First-principles data

[r2SCAN ΔSCF on r2SCAN+rVV10 geometries] hydroxylated α-Al2O3(0001), with 15.3 bridging OH per nm², C atom (in C4H10AlO2; bonded to H, O and 2 C) of the adsorbed product of the step O-AlMe(OiPr)* + H2O2 → O-Al(OMe)(OiPr)* + H2O (earlier: AlMe2(OiPr) monomer binds at O-H and loses Me as CH4), coverage 0.73 per nm² (remark: its lab check passed, but had no case like this; the product may have lower forms): C 1s core-level binding energy (CLBE, from the surface's pre-adsorption vacuum level, aligned to one measured peak) = 290.09 eV
[PBEsol ΔSCF on r2SCAN+rVV10 geometries] Si(100)(2×1) with 0.5 ML OH and 0.5 ML H paired on each dimer, with OH confined to one side of the row, C atom (bonded to 3 H and N; one of 4 alike) of intact adsorbed Hf(NEtMe)4, 0.42 nm⁻² coverage (remark: its lab check passed, but had no case like this; the surface is metastable, as it has a lower form; at best metastable, as a reacted form is lower): C 1s core-level binding energy (CLBE, from the surface's pre-adsorption vacuum level, aligned to one measured peak) = 289.72 eV